C7H5ClO2 (#4); HSE06+D3; computed direct band gap 3.246 eV
C12H16CdN2S8 (C2/m), +0.8% biaxial strain in the (010) plane; DSH; computed direct band gap 3.659 eV
As3AuO6 (#12), external pressure of 2 GPa; HSE06 hybrid DFT; computed direct band gap 2.706 eV; median optical transition energy E_med 8.146 eV
C6H9N5Pd (P-1), at 2 GPa; DD-r²SCANH; computed direct band gap 6.118 eV
RbCdCO3H (#187), constrained to the KCdCO3H lattice; HSE06@PBE; computed direct band gap 3.002 eV
Cs2AuBi intermetallic (#63), (100) in-plane biaxial strain of +3%, no out-of-plane cell relaxation; HSE06 hybrid DFT; computed direct band gap 1.087 eV; E(ε) − E(0) 7.462 meV atom⁻¹; average in-plane stress (σ_xx + σ_yy)/2 (tensile > 0) 0.790 GPa
BeCP2 (#122); DFT-LDA; computed direct band gap 0.840 eV
gallium tantalum oxide GaTaO4 (#65); HSE06 hybrid DFT; computed direct band gap 3.697 eV; polycrystalline shear modulus in the Voigt-Reuss-Hill approximation 110.9 GPa; Hill-averaged Young's modulus 284.0 GPa; Hill-averaged Poisson ratio 0.280; v_L (polycrystal) 6.736 km s⁻¹; transverse acoustic velocity v_T in polycrystalline form 3.724 km s⁻¹
cesium silver phosphide Cs3Ag3P2 (#166); HSE06 hybrid DFT; computed direct band gap 2.136 eV
strontium gallium oxide Sr3Ga2O6 (#167); HSE06 hybrid DFT; computed direct band gap 4.075 eV
PbGeGa2F10 (#5); DSH; computed direct band gap 7.381 eV
Sb2AsS2 (#12), under biaxial strain of +2.25% in the (001) plane; r2SCAN meta-GGA; computed direct band gap 0.490 eV